Simulation summary

r2SCAN gives thortveitite-type magnesium pyroarsenate (space group C2/m, monoclinic) a G of 56.4 GPa and a Young modulus of 146 GPa. r2SCAN gives Cu2HgSiS4 (space group Pmn21) a G of 30 GPa and a Young modulus of 81 GPa. PBE gives W4SiB4 (space group Immm, orthorhombic) (NM calculation) an E_f of -0.2 eV/atom. r²SCAN+rVV10 predicts that Hg2GeO4 (space group Fddd, orthorhombic) has an E_f of -1.1 eV/atom. r²SCAN+rVV10 predicts that NaC4PO3 (space group Aem2, orthorhombic) has a crystallographic density D_x of 2.33 g/cc, a formation energy ΔE_cp relative to the most competing phases of 133 meV per atom, a cohesive energy of 6.12 eV/atom and a density of states at the Fermi energy of 0.00 per eV per atom. r²SCAN+rVV10 gives stannite Cu2HgSnSe4 a G of 21 GPa and a Young modulus of 56 GPa. r2SCAN gives LaMgAuP2 (lanthanum magnesium gold phosphide) (space group P3m1, trigonal) a crystallographic density D_x of 6.44 g/cc, a formation energy ΔE_cp relative to the most competing phases of -13 meV per atom and a cohesive energy of 4.24 eV/atom. PBE predicts that ThCr2Si2-type SrCo2P2 (space group I4/mmm) has a crystallographic density D_x of 5.34 g/cc, a formation energy ΔE_cp relative to the most competing phases of -73 meV per atom, a cohesive energy of 4.57 eV/atom and a density of states at the Fermi energy of 0.62 per eV per atom. r²SCAN+rVV10 gives K2GeSe3 (space group P-1, triclinic) an E_f of -1.0 eV/atom. r²SCAN+rVV10 predicts that CrOF (space group P42/mmc) has a volume per atom of 12 Å³/atom. r2SCAN predicts that Sc2Au (space group Pnma) has a volume per atom of 21 Å³/atom. r2SCAN gives NbNiAs (niobium nickel arsenide) (space group Pnma, orthorhombic) a volume per atom of 14 Å³/atom. HSE06 predicts that vacancy-ordered double perovskite rubidium hexachloroplatinate(IV) has a calculated band gap of 3.3 eV. PBE gives TiOF2 (titanium oxydifluoride) (space group P3121, trigonal) a volume per atom of 14 Å³/atom. the learned potential PET-MAD, at its own relaxed structure and not DFT's predicts that Nb4O7I6 (space group Cm, monoclinic) has a V_0 (MLIP-relaxed structure) of 24.62 Å³/atom, a formation energy from a machine learning potential at its own optimized geometries of -1.838 eV/atom and a MLIP energy above competing phases (MLIP-relaxed structures) of 72 meV per atom. PBE predicts that Ta6CoGe2 (tantalum cobalt germanide) (space group P-62m, hexagonal) has a volume per atom of 17 Å³/atom.